Simulation summary

Formula; Case; Method; Remark; Result
extra antimony atom in sp² amorphous BN; mean over cells' lowest sites; r²SCAN; "not checked against measurements; the glass is a bond-switching model; the guest binds to a flaw of the glass in some cells; an electronic state is unsure"; (0/1−) charge transition level above the VBM 1.57 eV
a bilayer of WSiGeN4 (N-Ge-N-W-N-Si-N from the bottom) on WSiGeN4 (N-Si-N-W-N-Ge-N from the bottom) with its upper layer shifted 1/6 of the cell's long diagonal from AbBcBbA AcCbCcA stacking; sites lettered from the bottom, anions in capitals, AbBcBbA BaAcAaB is at 1/3; r²SCAN+rVV10; not checked against measurements; "E − E(AbBcBbA BaAcAaB) 58.31 meV per unit cell; interlayer distance between facing atomic planes 3.106 Å"